Calculated properties

Gd1 Ni1 Si1 (I4_1md) by SevenNet-0 (machine-learned potential) → elastic constant C44 29.77 GPa, Poisson's ratio ν_H in the Hill approximation 0.375, longitudinal sound velocity v_l (polycrystalline) 4.268 km/s, speed of sound (shear waves, polycrystal) 1.910 km/s, elastic Debye temperature θ_D 242.7 K
NaCl-type cerium monosulfide by DFT (LDA) → density of states within about 0.2 eV of the Fermi energy 2.736 states/eV per atom, mean Fermi velocity ⟨v_F⟩ 1.085 10⁵ m/s